Simulation summary

## cubic Laves phase Au2Pb
EAM (force field) results
remark: without LO-TO splitting
ω_max(Γ): 128 cm^-1

## CuCo7 (Cmm2)
PET-OMat-S (machine-learned potential) results
remark: without LO-TO splitting
ω_max(Γ): 278 cm^-1

## Cu2InAlO4 (P-3m1, #164), keeping the Cu2GaAlO4 lattice
DFT-PBE results
remark: without LO-TO splitting
ω_max(Γ): 827 cm^-1

## SnGe2O6 (C2/c, #15), under biaxial strain of +1% in the (001) plane
DFT-r2SCAN results
remark: without LO-TO splitting
ω_max(Γ): 985 cm^-1

## elpasolite CLLC (Fm-3m, #225)
DFT-r2SCAN results
remark: without LO-TO splitting
ω_max(Γ): 275 cm^-1

## SiSn (Pmma), -1.5% biaxial strain in the (001) plane
DFT-PBE results
remark: without LO-TO splitting
ω_max(Γ): 400 cm^-1

## PbZn4S4Se (R3m, #160)
MACE-MPA-0 (machine-learned potential) results
remark: without LO-TO splitting
ω_max(Γ): 312 cm^-1

## hcp Ru (P63/mmc), +2% biaxial strain in the (0001) plane, other dimensions held
EAM (force field) results
remark: without LO-TO splitting
ω_max(Γ): 335 cm^-1

## Ti2N2ClBr (Pmm2, #25), under biaxial strain of -1.5% in the (001) plane
DFT (LDA) results
remark: without LO-TO splitting
ω_max(Γ): 716 cm^-1

## GeSi7 (R3)
DFT (LDA) results
remark: without LO-TO splitting
ω_max(Γ): 455 cm^-1

## MgFeF4 (Cmmm, #65), -1.5% strain applied along the [001] axis
DFT-PBEsol results
remark: without LO-TO splitting
ω_max(Γ): 512 cm^-1

## Ba2LaTaO6 (Pmm2, #25), external pressure of 8 GPa
DFT-PBEsol results
remark: without LO-TO splitting
ω_max(Γ): 826 cm^-1

## ScTaO4 (scandium tantalate) (P-4m2, #115)
DFT-PBEsol results
remark: without LO-TO splitting
ω_max(Γ): 682 cm^-1

## cubic Laves phase CaPd2, external pressure of 3 GPa
DFT-r2SCAN results
remark: without LO-TO splitting
ω_max(Γ): 266 cm^-1

## In2PAs (P-4m2, #115), -2% strain applied along the [001] axis
GFN1-xTB (tight binding) results
remark: without LO-TO splitting
ω_max(Γ): 331 cm^-1

## Ge3CO8 (C2, #5)
DFT-PBEsol results
remark: without LO-TO splitting
ω_max(Γ): 1066 cm^-1